[PBEsol on HSE06 geometries] 4H-silicon carbide, Si-site Be paired with Si-site Sc, 4H polytype, charge -2, spin 1/2, on the hexagonal site of Si and the quasi-cubic site of Si, about Cs symmetry, nucleus: Si with 4 C at 1.86 to 1.89 Å, 4.5 Å from the atom with the most spin, mean of 2 alike: spin density integrated over the atom's Voronoi cell = 0.008 electrons
[PBEsol on HSE06 geometries] monoclinic HfO2 (P21/c), Al on Hf's site next to Ta on Hf's site, charge -1, spin 1/2, about C1 symmetry, nucleus: Ta with 7 O at 2.02 to 2.23 Å, part of the defect and with the most spin: spin density integrated over the atom's Voronoi cell = 0.528 electrons
[DD-PBE0 on HSE06 geometries] HZO (Pc), Hf-site Au, polar orthorhombic phase, Hf and Zr in alternate (001) planes, charge -2, spin 1/2, about C1 symmetry, nucleus: Au with 4 O at 2.09 to 2.24 Å, part of the defect and with the most spin: spin density integrated over the atom's Voronoi cell = 0.554 electrons
[DD-PBE0 on HSE06 geometries] diamond cubic silicon (Fd-3m), substitutional Bi atom, charge 0, spin 1/2, about Td symmetry, nucleus: Si with 4 Si at 2.36 Å, 4.48 Å from the atom with the most spin, mean of 6 alike (remark: the cell is far too small for this state): spin density integrated over the atom's Voronoi cell = 0.003 electrons
[HSE] monoclinic zirconia (P21/c), Zr-site Os, charge -1, spin 1/2, about C1 symmetry, nucleus: Zr with 7 O at 2.04 to 2.29 Å, 3.34 Å from the atom with the most spin: spin density integrated over the atom's Voronoi cell = 0.001 electrons, site-projected net spin of s character (PAW sphere) = 0.002 electrons, d-orbital spin population in the atom's PAW sphere = 0.001 electrons
[DD-PBE0 on HSE06 geometries] diamond-cubic germanium, substitutional Ag atom, at the measured lattice, charge -2, spin 1/2, about Cs symmetry, nucleus: Ge with 3 Ge at 2.43 to 2.45 Å and 1 Ag at 2.48 Å, with the most spin (remark: probably depends on the cell's size; sensitive to the k-mesh): spin density integrated over the atom's Voronoi cell = 0.188 electrons